Calculated properties

polar orthorhombic (Pca21) HfO2 with Ba on 6.25% of the cation sites and compensating vacancies on 3.12% of the O sites, (001) film at -2% biaxial strain, one quasi-random Hf30Ba2O62 cell by r2SCAN+rVV10 => Ba effective coordination number 6.7, average bond distance of Ba to its bonded neighbors 2.583 Å, Hf effective coordination number 6.6, average bond distance of Hf to its bonded neighbors 2.111 Å, O effective coordination number 3.2, average bond distance of O to its bonded neighbors 2.111 Å
Ba-Ta co-doped m-Hf<sub>0.5</sub>Zr<sub>0.5</sub>O<sub>2</sub> (P21/c), 3.12 cat% Ba and 6.25 cat% Ta, stress-free, one quasi-random Zr15Hf14Ta2BaO64 cell by r2SCAN+rVV10 => Ba effective coordination number 6.7, average bond distance of Ba to its bonded neighbors 2.478 Å, O effective coordination number 3.3, average bond distance of O to its bonded neighbors 2.130 Å
monoclinic Hf<sub>0.75</sub>Zr<sub>0.25</sub>O<sub>2</sub>, space group P21/c, doped with barium (6.25% of cation sites) and containing 3.12% compensating oxygen vacancies, stress-free, one quasi-random Hf23Zr7Ba2O62 cell by r2SCAN+rVV10 => Ba effective coordination number 5.8, average bond distance of Ba to its bonded neighbors 2.564 Å, Hf effective coordination number 6.6, average bond distance of Hf to its bonded neighbors 2.125 Å, Zr effective coordination number 6.3, average bond distance of Zr to its bonded neighbors 2.129 Å